Formula, Symmetry, Case, Method, Remark, "Most stable charge state (at the core, Fermi level at mid-gap) [e]", "Most stable charge state (in the bulk, Fermi level at mid-gap) [e]", "Transition level above the bulk valence band (+1/0, at the core) [eV]", "Transition level above the bulk valence band (+3/+1, in the bulk) [eV]", "Transition level above the bulk valence band (+1/0, in the bulk) [eV]", "Transition level above the bulk valence band (0/-1, in the bulk) [eV]"
SiC, P63mc, "F on C's site at the threading edge (a-type) dislocation, 4H polytype, Burgers vector 1/3⟨11-20⟩, line along [0001], glide plane (1-100), lowest core structure found, one defect per 10.1 Å of line", HSE06 on r²SCAN geometries, not checked against measurements, 0.00, 1, 1.23, 1.11, 2.90, 2.96